First-principles data

[r²SCAN] TaO(AsO4) [Cc, No. 9]: ρ = 5.87 g/cc, energy relative to competing phases = 13 meV per atom, cohesive energy = 5.79 eV/atom
[r2SCAN+rVV10] TlAgI2 [I4/mcm]: ρ = 7.10 g/cc, energy relative to competing phases = -2 meV per atom, cohesive energy = 2.59 eV/atom
[r²SCAN] NbBeB [P63/mmc, No. 194]: ρ = 6.20 g/cc, energy relative to competing phases = 12 meV per atom, cohesive energy = 6.16 eV/atom, D(E_F) = 0.12 per eV per atom
[r²SCAN] Rh3(AsO4)(PO4)2 [Cmcm, No. 63]: ρ = 5.40 g/cc, energy relative to competing phases = 22 meV per atom, cohesive energy = 4.83 eV/atom
[r2SCAN+rVV10] CdInGaSnN4 [Pc, No. 7]: ρ = 6.83 g/cc, energy relative to competing phases = 54 meV per atom, cohesive energy = 3.86 eV/atom
[r²SCAN] AsP [P3m1, No. 156]: ρ = 3.48 g/cc, cohesive energy = 3.07 eV/atom
[r²SCAN] RbAgCuTaTe4 [Ama2]: ρ = 5.77 g/cc, energy relative to competing phases = 0 meV per atom, cohesive energy = 3.62 eV/atom
[r2SCAN+U] CaCuPt2O6 [Cmmm, No. 65]: ρ = 8.47 g/cc, energy relative to competing phases = -2 meV per atom
[r2SCAN+rVV10] In2Se3 [Pna21, No. 33]: ρ = 5.93 g/cc, cohesive energy = 3.35 eV/atom; vs experimental value: In2Se3 (P63/mmc): density 5.67 g/cm³; In2Se3 (phase not stated): cohesive energy 3.05 eV per atom (heats of formation)
[r²SCAN] LaPtSb [F-43m]: ρ = 9.47 g/cc, energy relative to competing phases = 43 meV per atom, cohesive energy = 5.35 eV/atom
[LDA] SrGaSn [P-6m2, No. 187]: ρ = 5.74 g/cc, energy relative to competing phases = 18 meV per atom, D(E_F) = 0.29 per eV per atom
[r2SCAN+rVV10] SrCdHf2N4 [R-3m, No. 166]: ρ = 9.55 g/cc, energy relative to competing phases = 90 meV per atom, cohesive energy = 5.83 eV/atom
[r²SCAN] CoNiBe3 [I4mm, No. 107]: ρ = 5.70 g/cc, energy relative to competing phases = 21 meV per atom, cohesive energy = 4.46 eV/atom, D(E_F) = 0.21 per eV per atom
[r²SCAN] LiMgAlO3 [Imm2, No. 44]: ρ = 3.55 g/cc, energy relative to competing phases = 46 meV per atom, cohesive energy = 5.49 eV/atom
[r2SCAN+U] K3VO4 [P213, No. 198]: ρ = 2.73 g/cc, energy relative to competing phases = 17 meV per atom
[r²SCAN] Sc2TiO5 [Cm, No. 8]: ρ = 3.54 g/cc, energy relative to competing phases = 121 meV per atom, cohesive energy = 6.90 eV/atom
[r²SCAN] ZnSe [Fm-3m]: ρ = 6.38 g/cc, energy relative to competing phases = 319 meV per atom, cohesive energy = 2.53 eV/atom, D(E_F) = 0.23 per eV per atom; vs experimental value: ZnSe (F-43m): density 5.27 g/cm³ (Irtran 4), cohesive energy 2.58 eV per atom (bulk 3D crystal)
[r²SCAN] BaPb2 [P63/mmc, No. 194]: ρ = 7.85 g/cc, energy relative to competing phases = 38 meV per atom, cohesive energy = 3.17 eV/atom, D(E_F) = 0.15 per eV per atom
[r2SCAN+rVV10] Zn2AuInTe4 [Pc]: ρ = 6.53 g/cc, energy relative to competing phases = 42 meV per atom, cohesive energy = 2.86 eV/atom
[r²SCAN] RbBaSnNbO6 [F-43m, No. 216]: ρ = 6.45 g/cc, energy relative to competing phases = 16 meV per atom, cohesive energy = 5.54 eV/atom
[r²SCAN] MoOs6 [P63/m, No. 176]: ρ = 20.64 g/cc, energy relative to competing phases = 21 meV per atom, cohesive energy = 7.79 eV/atom, D(E_F) = 0.71 per eV per atom
[r2SCAN+rVV10] RbErMgCl6 [P312]: ρ = 3.00 g/cc, energy relative to competing phases = 22 meV per atom
[r²SCAN] ThMnFe3P12 [R-3, No. 148]: ρ = 5.74 g/cc, energy relative to competing phases = 25 meV per atom, cohesive energy = 4.32 eV/atom, D(E_F) = 0.08 per eV per atom
[r²SCAN] CoNi2Ga2Ge [Ama2, No. 40]: ρ = 7.83 g/cc, energy relative to competing phases = 11 meV per atom, cohesive energy = 4.23 eV/atom, D(E_F) = 0.34 per eV per atom